Within LDA, ZrRuN2 (R-3m) is found to have a calculated electronic band gap of 0.33 eV.
Within optB88-vdW, TaMo3As4 (P-6m2) is found to have a V/N of 17.1 Å³/atom.